First-principles data

* the reaction Mo(cyclo[CCHCHCHCHCH])* → Mo* + cyclo[CCHCHCHCHCH]* on Mo/Si-terminated tetragonal MoSi2(110): rev-vdW-DF2 (remark: DFT didn't follow the whole path) Mo-C distance in the transition state (breaking bond) 3.11 Å, magnitude of the transition state's imaginary frequency (rigid slab) 45 cm-1, net Bader charge on the adsorbate in the transition state -1.50 e, zero-point correction to the forward barrier -0.10 eV
* the reaction Mo(C6H6)* → Mo* + C6H6* on Mo(321): rev-vdW-DF2 Mo-C distance in the transition state (breaking bond) 3.78 Å, magnitude of the transition state's imaginary frequency (rigid slab) 63 cm-1, net Bader charge on the adsorbate in the transition state -1.05 e